DFT results

Crystal; Space group; Theory; Remark; Result
ordered CdS₀.₅Se₀.₂₅Te₀.₂₅; I4̄; PBEsol; without LO-TO splitting; highest phonon wavenumber at q = 0 (without LO–TO splitting) 273 cm⁻¹
ordered Zr₀.₅Ti₀.₅Zn₅; C2/m; LDA; doubtful: it includes the strain energy of another functional's geometry; enthalpy of mixing ΔH_mix from the Cmmm end members TiZn₅ and ZrZn₅ 6.555 meV per atom